formula, symmetry, system, theory, remark, net spin moment of the cell [μB]
Mn-Au-Al compound MnAu2Al, P63/mmc, "neutral Au-on-Al antisite defect (Au_Al), 32 atoms per supercell", PBEsol, doubtful, 33.9